First-principles data

- AlSb(010) surface in Cm, 6.4 Å film: GGA-PBEsol surface energy 0.45 J/m²
- Bi2SSe2(010) surface in Pnma, 6.1 Å film: HSE surface energy 0.31 J/m²